Computed values

| Compound | Space group | Theory | Result |
|---|---|---|---|
| Ti-Mo-Cu compound Ti₄MoCu | P4/mmm | r²SCAN | occupation n_3d per Ti atom 2.9; Ti 3d-band center vs. EF (occupied states) -1.28 eV; occupation n_4d per Mo atom 5.6; Mo 4d-band center vs. EF (occupied states) -1.89 eV; occupation n_3d per Cu atom 9.6; Cu 3d-band center vs. EF (occupied states) -3.54 eV |
| beta-LiAl | Fd-3m | r²SCAN | average Li Bader charge 0.85 e; average Al Bader charge -0.85 e |
| Ag4ZnIn2 | C2/m | r²SCAN | size of the In NMR quadrupolar coupling CQ 223 MHz; In NQR frequency ν_NQR (highest line) 36.4 MHz |
| BaPd2SnS4 | I-42m | r²SCAN | imaginary dielectric function ε2 (interband only) at 3 eV 4.4; imaginary dielectric function ε2 (interband only) at 5 eV 5.7 |
| niobium copper silicide NbCuSi₂ | P4/nmm | r²SCAN | stiffness coefficient c11 314 GPa; stiffness coefficient c12 126 GPa; stiffness coefficient c13 106 GPa; stiffness coefficient c33 266 GPa; stiffness coefficient c44 129 GPa; stiffness coefficient c66 141 GPa |
| RbHgSnTe3 | Cmcm | r2SCAN+rVV10 | DOS at the Fermi level (SOC included) 0.42 per eV per atom |
| Cu-Au-Zn compound Cu₃Au₂Zn₃ | Pmmm | r²SCAN | occupation n_3d per Cu atom 9.8; Cu 3d-band center vs. EF (occupied states) -3.00 eV; occupation n_5d per Au atom 9.8; Au 5d-band center vs. EF (occupied states) -5.42 eV; occupation n_3d per Zn atom 10; Zn 3d-band center vs. EF (occupied states) -7.87 eV |
| zirconium cobalt phosphide ZrCoP | Pnma | r²SCAN | average Zr Bader charge 1.58 e; average Co Bader charge -0.24 e; average P Bader charge -1.34 e |
| Ti-Mo-Pd compound Ti₃Mo₂Pd | P4/mmm | r²SCAN | Fermi-level DOS projected onto Ti 3d orbitals (per eV per Ti atom) 0.85; Fermi-level DOS projected onto Mo 4d orbitals (per eV per Mo atom) 1.07; Fermi-level DOS projected onto Pd 4d orbitals (per eV per Pd atom) 0.19 |
| (C₂H₅N₄)(NO₃) | Cc | HSE | calculated band gap 5.46 eV |
| Pt-Zn-Bi compound PtZnBi | F-43m | r²SCAN | N(EF) 0.32 per eV per atom |
| Cs-Ga-Sn compound Cs₃GaSn₄ | Pmmn | r²SCAN | Vzz at the Ga nucleus 6.62 ×10²¹ V/m²; EFG asymmetry parameter η at the Ga site 0.32; size of the Ga NMR quadrupolar coupling CQ 27.4 MHz; Ga NQR frequency ν_NQR (highest line) 13.9 MHz |
| CeAg2HgCl8 | P2/m | r2SCAN+rVV10 | E_hull 26 meV per atom; atomisation energy per atom 3.20 eV atom⁻¹; density ρ 4.47 g cm⁻³; formation energy E_f calculated with spin–orbit coupling (SOC) -1.371 eV atom⁻¹ |
| La3O2N | Fddd | r²SCAN | ρλ figure of merit along the worst transport axis 14.9 ×10⁻¹⁶ Ω m² |
| Ba-Mg-Cu compound BaMg₂Cu | Cmcm | r²SCAN | stiffness coefficient c11 49.1 GPa; stiffness coefficient c12 20.9 GPa; stiffness coefficient c13 27.2 GPa; stiffness coefficient c22 29.2 GPa; stiffness coefficient c23 15.9 GPa; stiffness coefficient c33 55.5 GPa |
| scandium rhodium silicide Sc₂Rh₃Si | P6₃/mmc | r²SCAN | Vzz at the Si nucleus -2.91 ×10²¹ V/m²; EFG asymmetry parameter η at the Si site 0.00 |
| Sr-Co-Sn compound Sr₃Co₄Sn₄ | I-43m | r²SCAN | average Sr Bader charge 1.32 e; average Co Bader charge -0.26 e; average Sn Bader charge -0.73 e |
| Sc2Mn3 | Cmce | r²SCAN | N(EF) 0.95 per eV per atom |
| BaInBi | Pnma | r2SCAN+rVV10 | occupation n_5p per Ba atom 6.0; band center ε_5p − E_VBM of occupied Ba states -14.23 eV; occupation n_5s per In atom 1.6; band center ε_5s − E_VBM of occupied In states -4.66 eV; occupation n_5p per In atom 1.9; occupation n_6s per Bi atom 1.7 |
| RbKCuCl4 | P21/m | r2SCAN+U+rVV10 | cell volume per atom 27.7 Å3/atom |
| strontium indium iridium oxide SrInIrO₆ | P-31c | r²SCAN | occupation n_2p per O atom 4.9; O 2p-band center vs. EF (occupied states) -2.72 eV |
| C15b AuBe₅ | - | r²SCAN | modulus of rigidity (G) 131 GPa; E-modulus 302 GPa; Poisson's ratio 0.15; density ρ 7.09 g cm⁻³; B 145 GPa; elastic anisotropy (universal index) 0.02 |
| Ca2Au3Al4Sn | P-4m2 | r²SCAN | unscreened Drude plasma energy 5.34 eV; lowest of the three principal unscreened plasma energies 4.18 eV; lowest plasmon energy 13.10 eV; negative of the ratio of the real to the imaginary part of the permittivity at 633 nm 0.13; solar-weighted absorptance of an optically thick sample 36 %; luminous transmittance T_lum for a 10 nm thin film 27 % |
| L21 Cu₂TiAl | - | r²SCAN | occupation n_3d per Cu atom 9.7; Cu 3d-band center vs. EF (occupied states) -4.01 eV; occupation n_3d per Ti atom 3.1; Ti 3d-band center vs. EF (occupied states) -2.36 eV; occupation n_3p per Al atom 2.9; Al 3p-band center vs. EF (occupied states) -3.66 eV |
| strontium zinc oxide Sr₃ZnO₄ | Cmmm | r²SCAN | c-axis electron effective mass 0.30 m₀; me* along a 0.36 m₀; me* along b 0.40 m₀ |
| La-Zr compound LaZr₈ | I4/mmm | r²SCAN | σ_abs/V for a small spherical nanoparticle in water at λ = 400–700 nm 14 μm²/μm³; σ_abs/V for a small spherical nanoparticle in water at λ = 700–1350 nm 4.0 μm²/μm³ |
| mercury cadmium hydride Hg₇CdH₁₂ | P-1 | r²SCAN | formation energy 0.07 eV atom⁻¹ |
| ytterbium magnesium ruthenium oxide Yb₂MgRuO₆ | R-3 | r²SCAN | occupation n_5d per Yb atom 1.1; band center ε_5d − E_VBM of occupied Yb states -4.49 eV; occupation n_4f per Yb atom 13.3; band center ε_4f − E_VBM of occupied Yb states -1.32 eV; occupation n_4d per Ru atom 5.7; band center ε_4d − E_VBM of occupied Ru states -4.70 eV |
| silver iridium bromide AgIrBr₄ | C2/m | HSE | calculated band gap 1.87 eV |
| Ta-Mn-Pd compound TaMn₂Pd₈ | C2/m | r²SCAN | average Ta Bader charge 1.65 e; average Mn Bader charge 0.87 e; average Pd Bader charge -0.42 e |
| actinium indium tin bromide AcInSn₂Br₈ | P-1 | r2SCAN+rVV10 | Vzz at the In nucleus -2.98 ×10²¹ V/m²; EFG asymmetry parameter η at the In site 0.50; size of the In NMR quadrupolar coupling CQ 55.6 MHz; In NQR frequency ν_NQR (highest line) 9.08 MHz; Vzz at the Ac nucleus -8.99 ×10²¹ V/m²; EFG asymmetry parameter η at the Ac site 0.18 |
| Ra3Ge2B6O16 | P-1 | r²SCAN | occupation n_2p per O atom 5.0; band center ε_2p − E_VBM of occupied O states -2.98 eV |